DFT results

S1 Te1 V1 (C2/m) / r2SCAN (remark: the magnetic order is undecided) / magnetic moment per atom: 0.47 μ_B/atom
Co2 Cs5 F12 (P4/m) / r2SCAN+U (remark: the magnetic order is undecided) / magnetic moment per atom: 0.26 μ_B/atom
Hf2 Ni1 Zn1 (Fm3̄m) / r2SCAN / magnetic moment per atom: 0.44 μ_B/atom
NiRhCuSn (F-43m) / r2SCAN / magnetic moment per atom: 0.04 μ_B/atom
diamminenickel(II) iodide (Imm2) / r2SCAN+rVV10 / magnetic moment per atom: 0.00 μ_B/atom
α-VO(SO4) (P4/n) / r2SCAN+U (remark: the magnetic order is undecided) / magnetic moment per atom: 0.14 μ_B/atom
Mg1 O3 Re1 (R3̄) / r2SCAN / magnetic moment per atom: 0.00 μ_B/atom
γ''-NbNi₃ / r2SCAN / magnetic moment per atom: 0.00 μ_B/atom